Compound	Symmetry	Case	Method	Average distance between the defect O atom and 2 neighboring Si atoms [Å]
4H-SiC	P6$_{3}$mc	oxygen–scandium defect pair (O$_{C}$–Sc$_{Si}$), 4H polytype, charge -1, Cs symmetry	RPBE at r2SCAN's lattice	1.690